Crystal & Space group & System & Functional & Remark & Result \\
\hline
layered hexagonal GaN alloyed with Li and P (4.17% and 4.17% of the cation sublattice, respectively), flat layers imposed & - & fully relaxed, single Ga44Li2P2N48 SQS & GGA-PBEsol & the same calculation in HSE06 missed its lab check & computed band gap (counting any defect levels) 1.20 eV \\
wurtzite GaN alloyed with Gd at 33.3% of the cation sites & - & ε = +3% (biaxial), (0001) film, Ga32Gd16N48 SQS supercell, collective wurtzite-to-wurtzite inversion via the layered-hexagonal geometry & GGA-PBEsol & not checked against measurements & switching barrier 226.9 meV per formula unit; energy of the reversed state relative to the start, with the dopants left in place -0.3 meV per formula unit \\
cubic SiC & #216 & C vacancy at the C core of the 30° Shockley partial, Burgers vector 1/6⟨112⟩, line along ⟨110⟩, glide plane (111), core structure: glide set, with its core atoms paired along the line, one defect per 12.3 Å of line & HSE06 on r2SCAN geometries & not checked against measurements & most stable charge state (at the core, Fermi level at mid-gap) 1 e; most stable charge state (in the bulk, Fermi level at mid-gap) 2 e; transition level above the bulk valence band (+1/0, at the core) 1.28 eV; transition level above the bulk valence band (+2/+1, in the bulk) 1.75 eV; transition level above the bulk valence band (+1/0, in the bulk) 1.82 eV \\
added oxygen atom in amorphous Ru46W28N26 & - & single structural model, most stable position, neighboring tungsten atoms at 2.08, 2.09, 2.12 and 2.29 Å, no zero-point correction & RPBE on rescaled r2SCAN geometries & not checked against measurements; a most stable site has a host atom moved to another place, and a lower one may have been missed; a learned potential made the glass & solution energy at the most stable site (per atom, from triplet O2 gas) -1.59 eV \\
N_Te + N_Te defect pair, side by side in one Te plane, in free-standing 1L 2H-MoTe2 & - & - & HSE & a lower bound, as the guest's own compounds aren't counted; not checked against measurements & formation energy when neutral (Mo-rich, with N from N2 gas) 1.37 eV; formation energy when neutral (Te-rich, with N from N2 gas) 2.37 eV \\
an Al dangling bond (backed by three N) with Mg in place of the Al near the interface of Si3N4 on the polar faces of Al0.25Ga0.75N & - & 0.7 Å into the Al0.25Ga0.75N from interface 1, the metal face, (0001), of Al0.25Ga0.75N against Si3N4 & TASK & one site in one model; one charge is only metastable; the same calculation in HSE06 missed its lab check & transition level above valence band of Al0.25Ga0.75N (0/-1) 4.07 eV; transition level above valence band of Al0.25Ga0.75N (-1/-2) 4.28 eV \\
hydroxylated wurtzite ZnO(10-10), with 3.0 terminal OH, 3.0 bridging OH and 3.0 H2O per nm² & - & etch step *Zn + *OH + HF(g) → *Zn-F + H2O(g) (HF turning OH into H2O), 1.34 nm² surface cell & r2SCAN+rVV10 & - & Zn-F distance at the transition state (a bond that the reaction forms) 2.56 Å; O-H distance at the transition state (a bond that the reaction forms) 1.08 Å; F-H distance at the transition state (a bond that the reaction breaks) 1.29 Å; O-Zn distance at the transition state (a bond that the reaction breaks) 2.06 Å \\
β-Si3N4 & #176 & B-Si pair (BSi–SiN), 3-fold Si-coordinated N site, mean distance 1.73 Å, total magnetic moment 0 μB for q = +2 and 1 μB for q = +1 & DD-r2SCAN & such values missed their lab check & relaxation energy (charge +2, from the geometry of charge +1) 1.30 eV; Huang Rhys factor (charge +2, from the geometry of charge +1) 28; effective phonon energy (charge +2, along the +2/+1 configuration coordinate) 41 meV; relaxation energy (charge +1, from the geometry of charge +2) 1.68 eV; Huang Rhys factor (charge +1, from the geometry of charge +2) 36; effective phonon energy (charge +1, along the +2/+1 configuration coordinate) 43 meV \\
the gas-phase reaction CoCp2 + Si(OCH3)(OSiH3)3 → Co(CH3O)Cp + Si(OSiH3)3(cyclo[CHCHCHCHCH]) & - & second reactant: a molecular model of a methoxy group; surface modeled: silica & PW6B95-D3(BJ)//ωB97X-D3(BJ) & not checked against measurements; another of the model's groups binds in the highest saddle, which may lie too low; spin-contaminated & transition-state enthalpy at 298 K (relative to the separated reactants, doublet path, step 1 of 2) 143.2 kJ/mol \\
F-covered RuAl(110) (9.0 F/nm² on the terrace) & - & etch step *RuF4 + *F → RuF5(g) (the Ru is an adatom, and takes F from the terrace), 1.00 nm² surface cell & RPBE//r2SCAN+rVV10 & not checked against measurements; includes a rearrangement of the surface; its electronic state is in doubt; other bonds change too; r2SCAN+rVV10's magnetism here may be an artefact; the initial surface has a lower form & reaction energy (to the adsorbed products, before desorption) -1.74 eV \\
MoS2 (monolayer) & - & one impact of a neutral 5 eV O atom, incident along the normal, aimed at a point 0.1 Å from the highest Mo atom, on a line that passes 1.77 Å from S at the top and 1.80 Å from S at the top, slab at 0 K, at the moment of the greatest force on the projectile & RPBE on r2SCAN geometries & not checked against measurements; one trajectory, not a mean & potential energy (relative to the slab at rest and the projectile far away) 2.13 eV \\
reaction cyclo[CCHCHCHCH]* → CHCHCHCHC* on Si-terminated HfSi(210) (axes b < c < a) & - & - & optB88-vdW//rev-vdW-DF2 & not checked against measurements & reaction energy (each species adsorbed separately) 0.33 eV \\
an O vacancy near the interface of amorphous SiO2 on β-Ga2O3(-201) & - & 0.4 Å into the amorphous SiO2 from interface 1, total charge +2, reaction: H in the O vacancy + H on a nearby anion → the vacancy + H2 & r2SCAN + transition-state theory with a kT/h prefactor & one path at one site in one model; an end point may not be fully relaxed; more than one step, with one saddle converged; the products have a lower arrangement; not checked against measurements & log10 of the zero-point-corrected reverse rate per second (at 125 °C) -0.8; log10 of the zero-point-corrected reverse rate per second (at 400 °C) 5.1 \\
t-HfO2 (001) slab in vacuum (P42/nmc, 6 cation layers) & - & Miller indices referred to a 3.6 × 3.6 × 5.2 Å cell, 2 H2O adsorbed per 25 Å² surface cell on each side & HSE06 on r2SCAN+rVV10 geometries & not checked against measurements; the film left that phase as it relaxed, and what it became depends on the search; sensitive to the arrangement of H & magnitude of the difference between its faces' vacuum levels 0.00 eV \\
gaseous Pt(CH3)(PH2)(cod) & - & cod: 1,5-cyclooctadiene & ωB97X-D3(BJ) & - & dipole moment 5.39 D \\
clean In2O3(111) (bixbyite, space group Ia-3) & - & C atom (bonded to 3 H and C; one of 2 alike) of intact adsorbed acetylacetone (enol), 0.56 nm⁻² coverage & HSE06 ΔSCF on r2SCAN+rVV10 geometries & at best metastable, as a reacted form is lower & core-level C 1s binding energy (from the vacuum level of the adsorbate-free surface, calibrated to one measured line) 289.68 eV \\
α-cristobalite SiO2(101) with 4.9 single silanols per nm² & - & band of the O-H stretch of hydrogen-bonded OH bonded to Si (one mode per cell) at the reacting site before the step O-MoCl4* + SiH4 → O-MoHCl3* + SiH3Cl (earlier: MoCl5 binds at O-H and loses Cl as HCl), 1.6 nm² cell & rev-vdW-DF2 & such values missed their lab check in r2SCAN+rVV10 & harmonic wavenumber 3485 cm-1 \\
monoclinic ZrO2 & P21/c & N on O's site next to Y on Zr's site, charge +3, spin 1/2, on the O site with 3 Zr at a mean 2.09 Å, about C1 symmetry, nucleus: Zr with 7 O at 2.02 to 2.31 Å and 1 N at 2.62 Å, 2.62 Å from the atom with the most spin & PBEsol on HSE06 geometries & the isotropic part is numerically unsure by about 3 MHz; the isotropic part lacks core polarization & isotropic ⁹¹Zr hyperfine coupling a -13.4 MHz \\
an adlayer of atomic F on Al/Cu-terminated θ-CuAl2(101) & - & 1.41 nm² cell & r2SCAN+rVV10//rev-vdW-DF2 & not checked against measurements; the surface itself rearranges & mean formation energy per adsorbate (6.4 per nm², against F2(g)) -4.48 eV \\
Si(100)-(2×1), with one NH2 and one H on each dimer, and every NH2 on the same side of the row & - & Si atom (in SiH3; bonded to 3 H, and to N of the surface) of reacted Si2H6 (split into H5NSi (with NH2 from the slab, with no bond to the surface) and SiH3 (on Si)), coverage 0.85 per nm² & r2SCAN ΔSCF on r2SCAN+rVV10 geometries & not checked against measurements; other products may be lower & core-level Si 2p3/2 binding-energy shift (relative to Si bonded to 3 H and Si in gaseous Si2H6) -1.17 eV; initial-state part of the Si 2p3/2 shift (relative to Si bonded to 3 H and Si in gaseous Si2H6) -0.39 eV; final-state (screening) part of the Si 2p3/2 shift (relative to Si bonded to 3 H and Si in gaseous Si2H6) -0.78 eV \\
interstitial O near the SiO2/Si0.75Ge0.25(001) interface, with Si0.75Ge0.25 strained to match Si & - & 7.0 Å into the Si0.75Ge0.25 from interface 2, bonded to 2 Si at charge 0 & HISS & one site in one model; shallow levels aren't counted & stable charge across the gap of Si0.75Ge0.25 0.00 e \\
P at the coincidence-lattice interface of Ru(0001) on Ti(0001) & - & 1.01 nm² of interface per solute atom, supercell with 16:13 surface cells, rotation angle 13.9°, in-plane strains in Ti of 2.2% and 2.2% & r²SCAN & not checked against measurements; an idealized interface, with no sites tried inside the Ti; a lower structure may exist; the conductor would break within itself first & free-surface segregation energy from a substitutional site in bulk Ru (negative if bound) (solute on the Ru fracture surface) -2.71 eV \\
Al(CH3)3_ads + MoF6_ads → Al(CH3)3F_ads + MoF5_ads over Mo(111) & - & - & harmonic transition-state theory on RPBE//rev-vdW-DF2 & the path may rise further; a lower minimum lies just before the saddle; only an estimate, as no saddle converged; further bonds break past the saddle & log10 of the forward rate constant in s⁻¹ (200 °C, per site at unit coverages) 6.8; log10 of the forward rate constant in s⁻¹ (300 °C, per site at unit coverages) 7.5; log10 of the forward rate constant in s⁻¹ (400 °C, per site at unit coverages) 8.0 \\
amorphous phase of In-Ga-Zn-O with 2:3:1 cation stoichiometry & - & O atom (bonded to 1 In and 2 Ga; 2.64 Å from the defect) at an O vacancy (charge 0; the missing O was bonded to 2 Ga and 1 Zn; nearest metals Ga at 0.9 Å, Ga at 2.0 Å, Zn at 2.2 Å, Zn at 2.9 Å and Ga at 3.2 Å) & LAK on r2SCAN geometries & such values missed their lab check; a learned potential made the glass; includes a lasting rearrangement of the glass & quadrupole coupling C_Q of ¹⁷O -4.53 MHz \\